Simulation summary

[HSE06 hybrid DFT] O vacancy decorated with 2 H atoms near the amorphous Al2O3/amorphous InGa3Zn2O8 interface, a-Al2O3 side of interface 2, d = 0.4 Å (remark: one site in one model; the passivant doesn't stay bonded at the defect; includes a wider rearrangement of the stack; an unsure charge correction; this method missed its lab check): thermodynamic transition level ε(+4/+2) relative to the valence band maximum of amorphous InGa3Zn2O8 = 2.81 eV
[r2SCAN+rVV10] unsupported 4-cation-layer ZrO2 (100) slab cleaved from the cubic Fm-3m phase, before adsorption (remark: not checked against measurements; the film left that phase as it relaxed, and what it became depends on the search; the k-mesh can miss a band edge): ionisation potential averaged over the two faces = 7.61 eV, electron affinity χ (two-surface average) = 3.66 eV, calculated energy band gap (counting any surface states) = 3.95 eV
[HSE06 hybrid DFT] interstitial H near the interface of pseudomorphic Si0.75Ge0.25 on Si(001), 1.3 Å into the Si from interface 1, bonded to 2 Si at charge +1, bonded to 1 Si at charge -1 (remark: one site in one model; shallow levels aren't counted): charge state with minimum formation energy at the Si0.75Ge0.25 VBM = 1 e, most stable defect charge when the Fermi energy is at the bottom of the Si0.75Ge0.25 conduction band = -1 e
[transition-state theory on rev-vdW-DF2//r2SCAN+rVV10] clean (0001) surface of ruthenium, RuO4 adsorbed on a full inhibitor layer of butylamine (bound by BuNH2 → C4H10N* + ½ H2; 2.5 per nm²), 1.57 nm² surface unit cell (remark: not checked against measurements; with estimated vibrations): molecular desorption activation energy from the local Arrhenius slope at 250 °C = 4.52 eV, decadic logarithm of the molecular desorption rate constant in s⁻¹ at 150 °C = -36.2, decadic logarithm of the molecular desorption rate constant in s⁻¹ at 250 °C = -25.8, decadic logarithm of the molecular desorption rate constant in s⁻¹ at 350 °C = -18.9